Simulation summary

PET-OMAD-S (machine-learned potential) gives hexagonal Ru$_6$GaGe (P$\bar{6}$m2) (remark: doubtful: the cell and its end members may not have kept one structure) an enthalpy of mixing ΔH$_{mix}$ from the P63/mmc end members Ru$_3$Ge and Ru$_3$Ga of 0.717 meV atom⁻¹.